formula & space group & case & method & remark & result & experiment \\
\hline
AgGaS$_2$ & P$\bar{4}$m2, #115 & - & GGA-PBEsol & - & reciprocal of the direction-averaged inverse hole effective mass 0.244 m0; Hill-averaged shear modulus G$_H$ 22.05 GPa; isotropic Young's modulus in the Voigt–Reuss–Hill (VRH) scheme 60.17 GPa; elastic stiffness c11 110.3 GPa; elastic stiffness c12 40.88 GPa & AgGaS2 (I-42d): shear modulus = 19 GPa, Young's modulus = 52 GPa \\
Cs$_2$NiBrCl$_5$ & I4mm, #107 & - & HSE & doubtful: the cell may not be fully relaxed & reciprocal of the direction-averaged inverse hole effective mass 1.839 m0 & - \\
RbKC$_2$ & P$\bar{1}$, #2 & - & GGA-PBEsol & doubtful & reciprocal of the direction-averaged inverse hole effective mass 4.881 m0 & - \\
In$_3$GaSe$_4$ & P3m1, #156 & -2.4% axial strain in the [11$\bar{2}$0] direction & r2SCAN+D3(BJ) & - & reciprocal of the direction-averaged inverse hole effective mass 0.261 m0; elastic strain energy 3.576 meV atom⁻¹; uniaxial tensile stress (negative in compression) -1.705 GPa & - \\